Simulation summary

| crystal | system | functional | remark | total electron-impact ionization cross section at 15 eV [Å²] | total electron-impact ionization cross section at 20 eV [Å²] | total electron-impact ionization cross section at 30 eV [Å²] | total electron-impact ionization cross section at 50 eV [Å²] | total electron-impact ionization cross section at 70 eV [Å²] | total electron-impact ionization cross section at 100 eV [Å²] |
|---|---|---|---|---|---|---|---|---|---|
| gaseous PO2F | name: fluorodioxophosphorus | binary-encounter-Bethe (BEB) theory on G0W0 levels//ωB97X-D3(BJ) | not checked against measurements | 0.143 | 1.12 | 3.11 | 5.23 | 6.05 | 6.34 |
| gaseous XeF2 | name: xenon difluoride | binary-encounter-Bethe (BEB) theory on G0W0 levels//ωB97X-D3(BJ) | not checked against measurements | 0.301 | 1.59 | 3.73 | 5.86 | 6.61 | 6.80 |